Calculated properties

soda ash (#12) was studied in MACE-MPA-0+D3(BJ) (machine-learned potential), where its formation energy equals -1.9 eV/atom. In the lab, it shows a formation enthalpy of -1131 kJ/mol (298 K).
ordered Zn0.5Cd0.5S0.5Se0.375Te0.125 (#6) was studied in GGA-PBE, where its formation energy equals -0.6 eV/atom.
Within LDA, 1T-titanium(IV) selenide (#164) (remark: doubtful: it includes the strain energy of another functional's geometry) is found to have a formation energy of -1.2 eV/atom.
hexagonal tungstic oxide (#191) was studied in GGA-PBE, where its formation energy equals -2.1 eV/atom. Experimentally, WO3 (P21/c) has a formation enthalpy of -201.45 kcal/mol, or -2.1839 eV/atom (298 K, yellow form).